Crystal & Space group & Case & Method & Result \\
\hline
titanium disilicide (TiSi$_2$) & Fddd, orthorhombic & niobium atoms randomly occupying titanium lattice sites, defect-to-lattice-site ratio 2.9:100, corresponding to 9% of the titanium positions & PBEsol & typical spacing from one niobium atom to the closest other niobium atom 4.49 angstrom; typical distance d(Nb–Ti) to the closest Ti atom 3.18 angstrom; typical distance d(Nb–Si) to the closest Si atom 2.57 angstrom; typical spacing from one titanium atom to the closest other titanium atom 3.18 angstrom; typical distance d(Ti–Si) to the closest Si atom 2.53 angstrom; typical spacing from one silicon atom to the closest other silicon atom 2.51 angstrom \\
tungsten (W) & Im$\bar{3}$m, cubic & niobium atoms randomly occupying tungsten lattice sites, defect-to-lattice-site ratio 6.0:100 & PBEsol & typical spacing from one niobium atom to the closest other niobium atom 3.24 angstrom; typical distance d(Nb–W) to the closest W atom 2.73 angstrom; typical spacing from one tungsten atom to the closest other tungsten atom 2.71 angstrom \\
copper (Cu) & Fm$\bar{3}$m, cubic & niobium atoms randomly occupying copper lattice sites, defect-to-lattice-site ratio 5.8:100 & PBEsol & typical spacing from one niobium atom to the closest other niobium atom 3.24 angstrom; typical distance d(Nb–Cu) to the closest Cu atom 2.58 angstrom; typical spacing from one copper atom to the closest other copper atom 2.49 angstrom \\